Calculated properties

Task: estimate the r²SCAN result for an O atom (bonded to 3 In; 3.48 Å from the defect) at an O vacancy holding one H (charge -1; as H on metal; the missing O was bonded to 1 In, 1 Ga and 1 Zn; nearest metals Ga at 1.5 Å, In at 1.9 Å, Zn at 2.4 Å, Ga at 3.4 Å and Ga at 3.6 Å) in amorphous In-Ga-Zn-O (In:Ga:Zn = 2:1:1) (remark: such values missed their lab check; a learned potential made the glass; it may ionize in a larger cell; metals trap two of the electrons, and in HSE06 such forms are almost never as stable as charge +1).
Answer: electric quadrupole coupling constant C_Q of the O-17 nucleus 3.65 MHz and electric-field-gradient (EFG) asymmetry η 0.36

Q: What does TASK on r²SCAN+rVV10 geometries give for a short-circuited Hf(0001)/ZrO₂(001)/Hf(0001) capacitor with a polar Pca2_1 film (8 cation planes thick, hcp Hf strained to fit the film, abrupt single-domain model, polarization counted from cubic fluorite) (remark: the same calculation in HSE06 missed its lab check)?
A: The Φ_n (P pointing away from the interface) is 0.80 eV, the Schottky barrier for electrons Φ_Bn (P toward the contact) is 0.68 eV, the p-type SBH (polarization away from the interface) is 4.30 eV and the p-type SBH (polarization into the interface) is 4.42 eV.

Task: estimate the RPBE//rev-vdW-DF2 result for the reaction Ru(PF3)5(g) + 15/2 H2(g) + 5 NH3(g) → Ru(s) + 5/2 N2(g) + 5 PH3(g) + 15 HF(g) (remark: this method missed its lab check, putting depositions too far uphill).
Answer: thermodynamic driving force as ΔG of reaction at 400 °C, each gas at 1 bar 0.00 eV

Q: What does r²SCAN on HSE06 geometries give for a Ta-for-Ga substitution in monoclinic Ga₂O₃ (charge +1, spin 1/2, on the Ga site with 6 O at a mean 2.00 Å, about Cs symmetry, nucleus: Ga with 6 O at 1.91 to 2.08 Å, 3.14 Å from the atom with the most spin, mean of 2 alike) (remark: sensitive to the k-mesh; the isotropic part lacks core polarization; in a test radical the isotropic part was over 25% off the all-electron value)?
A: The A_iso(⁶⁹Ga) is 437 MHz and the anisotropic part (A∥ − a_iso)/2 of the ⁶⁹Ga hyperfine interaction is 2.69 MHz.

Q: What does r²SCAN give for an O vacancy with added NH near the interface of SiO2 on the polar faces of GaN (0.7 Å into the amorphous SiO2 from interface 1, the Ga face, (0001), of GaN against SiO2) (remark: one site in one model; this method missed its lab check)?
A: The relaxed N-H bond length, charge 0 is 1.025 Å, the harmonic N-H stretching-mode wavenumber (q = 0) is 3365 cm^-1, the anharmonic N-H stretch wavenumber, charge state 0 is 3199 cm^-1, the harmonic N-D stretch wavenumber at charge state 0 is 2459 cm^-1 and the anharmonic stretch wavenumber of the N-D bond, charge 0 is 2370 cm^-1.

Task: estimate the harmonic transition-state theory on optB88-vdW//rev-vdW-DF2 result for the reaction Ir(EtCp)(CO)2* + O* → Ir(EtCp)(CO)* + CO2* on Ir(111) precovered with 7.4 O per nm² (1.61 nm² cell) (remark: the same calculation in rev-vdW-DF2 missed its lab check on clean surfaces' barriers; may be too fast, as any rise to the separated fragments isn't counted).
Answer: log10 k_fwd (s⁻¹ per site, unit coverages) at 200 °C -5.4, log10 k_fwd (s⁻¹ per site, unit coverages) at 300 °C -2.1 and log10 k_fwd (s⁻¹ per site, unit coverages) at 400 °C 0.1

Q: What does r²SCAN+rVV10 give for the band of the antisymmetric W-O stretch of O bonded to Si and three W (the higher in wavenumber of 2 such; one mode per cell) at the reacting site after the step SiMe3(NMe2) → SiMe3* + NMe2* on W(110)-(2×1)-O with O in threefold hollows at half-monolayer coverage (1.1 nm² cell) (remark: not checked against measurements; the product may have lower forms)?
A: The infrared intensity per cell for polarization perpendicular to the surface is 0.2 km/mol.

Task: estimate the ωB97M-V/SMD//B3LYP-D4 result for the aqueous cleavage of the Ge-Ge bond of Ge(SiH3)2(OH)-GeH3 (a cluster model of SiGe) by HF2⁻ (3 further explicit waters, etchant at 1 mol/L, direct path with no adduct) (remark: this method missed its lab check; the change with temperature is unreliable; ωB97M-V's barriers for Ge and SiGe are far above those from measured etch rates).
Answer: log10 of the reaction rate per bond in 1/s from the Eyring equation at 80 °C with 1 M etchant -7.3

Q: What does DD-PBE0 give for interstitial H in amorphous In2O3 (in cells of 150 atoms) (150-atom sample no. 5) (remark: a learned potential made the glass; the activation energy is too high, to judge by measurements on In-Ga-Zn oxides)?
A: The long-range diffusion barrier relative to the most stable site, q = +1 is 1.27 eV.

Q: What does HSE06 ΔSCF give for an Al atom (bonded to 1 F at 1.71 Å and 4 O at 1.82 to 2.05 Å; bonded to the added F; 2.2 Å into the amorphous Al2O3 from the interface) at an As dangling bond (backed by one As, one Ga and one In) with added F (charge -1; spin moment 1 μB; 0.2 Å into the In0.5Ga0.5As from the interface) in a stack of As-terminated In₀.₅Ga₀.₅As(001) capped with Al₂O₃ (remark: atoms' shifts narrowly missed their lab check; one small model of the interface; the alloy is an ordered stand-in; the mean of any spin-split line; the passivant doesn't stay bonded at the defect; the defect has rebonded away from its first site; the frozen core made Al's shifts 12% off in test molecules)?
A: The Al 2p binding energy shift relative to the average inside the defect-free amorphous Al₂O₃ is -0.87 eV.

Q: What does r²SCAN-D4/SMD//B3LYP-D4 give for Si-H bond breaking by aqueous HF₂⁻ etchant on silicon (SiH(SiH₃)(OH)-H cluster model) (3 further explicit waters, etchant at 1 mol/L, associative path) (remark: this method missed its lab check)?
A: The reactant-complex free energy at 25 °C, referenced to the free reactants is 13.3 kJ/mol, the Gibbs free energy change at 25 °C from the separated reactants to transition state 1 (Si-F bond-forming step) is 48.1 kJ/mol, the ΔG_IM relative to the sum of the isolated reactants (adduct intermediate, T = 25 °C) is 29.9 kJ/mol, the G_rel of the second TS (Si–H bond rupture with H transfer, 25 °C, zero at the isolated reactants) is 35.0 kJ/mol and the G(product complex) − G(separated reactants) at 25 °C is -83.6 kJ/mol.

Q: What does r²SCAN give for an O atom (bonded to 1 In and 2 Zn; 3.87 Å from the defect) at an O vacancy holding one H (charge +1; as H on metal; the missing O was bonded to 3 In; nearest metals In at 2.1 Å, In at 2.2 Å, In at 2.6 Å, Ga at 2.7 Å and Ga at 3.2 Å) in amorphous In-Ga-Zn-O (In:Ga:Zn = 2:1:3) (remark: not checked against measurements; a learned potential made the glass; without the cell's charged background, about 0.2 eV higher per unit of positive charge; with the core hole its sign may differ)?
A: The initial-state O 1s core-level shift (CLS) from the mean O binding energy in the defect-free film is -0.02 eV and the initial-state chemical shift of the O 1s XPS binding energy from the same atom's defect-free value is 0.06 eV.

Q: What does HSE06 on r²SCAN geometries give for a Zn atom (bonded to 4 O at 1.94 to 2.01 Å) (the higher in coupling of 2 such) in amorphous Ga-Zn-O with Ga:Zn = 1:1 (defect-free, quenched sample 8) (remark: such values missed their lab check; a learned potential made the glass)?
A: The C_Q(⁶⁷Zn) is -8.6 MHz.

Task: estimate the r²SCAN+rVV10 result for the reaction Si-O + H2S → Si-SH + H-O of one molecule with one Si-O bond in borophosphosilicate glass with three B and two P to 14 Si (modelled as Si28B6P4O75) (at one 1.61 Å bond picked as typical, with the attacked Si bonded to 4 O, and the leaving O to 2 Si at an angle of 150° to the bond) (remark: this method missed its lab check on reaction energies; the glass is a bond-switching model).
Answer: reaction free energy ΔG (T = 25 °C, p = 1 bar for each gas) 1.96 eV, reaction free energy ΔG (T = 400 °C, p = 1 bar for each gas) 2.58 eV and reaction free energy ΔG (T = 900 °C, p = 1 bar for each gas) 3.35 eV

Q: What does r²SCAN+rVV10//rev-vdW-DF2 give for Al(C₂H₅)₂I on Al/Sc-terminated Al₃Sc(111) (remark: the same calculation in rev-vdW-DF2 missed its lab check on binding energies; an adsorbate has partly split; some starts fell apart, so it may be short-lived)?
A: The adsorption Gibbs free energy ΔG_ads(T, p) at T = 400 °C and p = 10 Pa, harmonic approximation is -0.15 eV.

Q: What does HSE give for Al on Si's site next to Mg on Si's site in 4H-SiC [P63mc] (in its lowest form at each charge) (remark: the pair may not be bound; not checked against measurements)?
A: The algebraically smallest eigenvalue of P_ij, the elastic dipole tensor, in the -2 charge state with E_F at the valence-band edge (positive if the crystal expands) is 12.5 eV, the middle principal elastic dipole moment at charge -2, Fermi level at VBM (sign convention: positive expands the crystal) is 17.0 eV and the largest principal elastic dipole component, q = -2, Fermi level referenced to and set at the VBM (positive sign for lattice dilation) is 21.1 eV.

Task: estimate the GGA-PBEsol result for a (110) superlattice of rock-salt MgO and ZnO (3 and 1 cation planes in turn, stress-free, space group Pmmm, pseudocubic axes a ≤ b, single domain at 0 K and fixed strain) (remark: not checked against measurements; r2SCAN+rVV10 misses the rise in permittivity seen in real (Be,Mg)O films).
Answer: dielectric constant perpendicular to the layers from a finite difference between ±1 MV/cm 12.3, polarization change ΔP_⊥ under 1 MV/cm applied normal to the layers 1.00 μC cm⁻² and energy stored per unit volume at 1 MV/cm along the layer normal 0.50 J/cm³

Q: What does HSE06-D3(BJ)//r²SCAN+rVV10 with a ωB97M-V cluster correction give for the etch step H(g) → H (on the site's neighbour Ge), with the surface's Ge-Ge parted (the first reaction of H• near the Ge-Ge back bond of (*Ge)2(*GeBr)GeBr) on Ge(100)-(2×1), with one Br on each dimer atom (1.28 nm² cell) (remark: r2SCAN+rVV10 missed its lab check on barriers; a lower path may exist; another bond may react more easily; semilocal DFT tends to lower or remove radicals' barriers; the saddle may be that of another motion)?
A: The activation barrier relative to the adsorbed reactants is 0.07 eV, the transition-state energy relative to the separated reactants is 0.04 eV, the reverse activation energy is 1.09 eV and the largest energy rise from any state to a later one on the reaction profile (overall barrier) is 0.07 eV.

Task: estimate the HISS result for F on O's site next to interstitial H in α-Al2O3 [R-3c] (net spin 1 μB at charge +3 and 0 μB at charge +2, in a metastable form at charge +3) (remark: the pair isn't bound at some charges; such values missed their lab check).
Answer: reorganization energy in charge state +3, from the optimized geometry of charge state +2 1.58 eV, S (q = +3, from the q = +2 geometry) 23, ħω_eff, charge state q = +3, along the +3/+2 configuration coordinate 60 meV, reorganization energy in charge state +2, from the optimized geometry of charge state +3 1.74 eV, S (q = +2, from the q = +3 geometry) 24 and ħω_eff, charge state q = +2, along the +3/+2 configuration coordinate 65 meV

Q: What does r²SCAN with HSE06 band edges give for Pd on Al's site in YAG (Y3Al5O12) [Ia-3d] (on the 16a site with 6 O neighbours at a mean 1.92 Å) (remark: such peaks were too low in GaN)?
A: The emission peak energy for radiative electron capture in charge state +1 is 1.95 eV.

Q: What does r²SCAN with HSE06 band edges give for interstitial Ni in AlGa₃P₄ [P4̄3m, no. 215] (an ordered alloy) (remark: a lower state may be missing; such peaks were too low in GaN)?
A: The emission peak energy for radiative electron capture in charge state +1 is 1.57 eV.

Q: What does r²SCAN+rVV10 give for the removal of one surface atom as CCl(g) on Cl-adsorbed diamond(100) (θ = 7.9 Cl/nm², clean starting surface: 2×1, symmetric dimers) (1.01 nm² cell) (remark: not checked against measurements; an upper bound; its electronic state is in doubt; r2SCAN+rVV10's magnetism here may be an artefact)?
A: The ΔE_rem (minimum over sites found, any ligands supplied by the surface) is 7.94 eV.

Q: What does PBEsol at r²SCAN's lattice give for P on N's site next to a vacancy of N in wurtzite GaN [P63mc] (charge +1, C1 symmetry, local vibrational mode: the 3rd highest of 3, mainly a stretch of Ga-P, in a phonon gap) (remark: its lab check passed, but had no case like this)?
A: The harmonic frequency is 435 cm^-1.

Task: estimate the optB88-vdW//rev-vdW-DF2 result for bond scission in Co(CO)₃(NO)* to give Co(CO)₃* and NO* on Si-terminated CoSi₂(111) with a pre-existing N adlayer of 5.4 atoms per nm² (1.12 nm² cell) (remark: the same calculation in rev-vdW-DF2 missed its lab check on clean surfaces' barriers; the surface itself rearranges; the layer rearranges into a higher form than its reference, and a lower one may exist; the layer has a lower arrangement that the search missed; the barrier may be too high, as the path starts above the reactants' lowest state; the saddle has no imaginary mode on a rigid slab; may include a further rebuilding of the surface; the layer is metastable).
Answer: E_TS − E_IS, with the adsorbed reactant as initial state 0.85 eV